Computed values

Ba2IrO5 in Pnma, no. 62 / DFT (r2SCAN) (remark: without scattering by spins) / lattice thermal conductivity along a at 300 K by the Boltzmann equation in r2SCAN: 1.31 W/(m K) / lattice thermal conductivity along b at 300 K by the Boltzmann equation in r2SCAN: 2.39 W/(m K) / lattice thermal conductivity along c at 300 K by the Boltzmann equation in r2SCAN: 1.06 W/(m K) / mean lattice thermal conductivity with one isotope of each element at 300 K by the Boltzmann equation in r2SCAN: 1.60 W/(m K) / lattice thermal conductivity in its best direction at 300 K by the Boltzmann equation in r2SCAN: 2.39 W/(m K)
CsK2Sc(PO4)2 in P-3m1, no. 164, (0001) facet / DFT (r2SCAN) / surface energy: 0.35 J/m2
In2Ta3Cl9 in C2/m, no. 12 / hybrid DFT (HSE06) / theoretical band gap: 1.72 eV
Co2PdTe6 in P-31m, no. 162 / r2SCAN+rVV10 / bulk modulus: 58 GPa
ZnSc6S4 in Cmcm, no. 63 / DFT (r2SCAN) / density: 3.71 g/cm³ / energy above competing phases: -9 meV/atom / cohesive energy: 5.04 eV/atom / states at Fermi level: 0.59 per eV per atom
FeCo3Ni3 in R3, no. 146 / DFT (r2SCAN) / volume: 10.8 Å³/atom
CeAu4Zn2 in I4/mmm, no. 139 / DFT (r2SCAN) / formation energy: -0.54 eV/atom
Sc3Sn in P63/mmc / DFT (r2SCAN) / formation energy: -0.51 eV/atom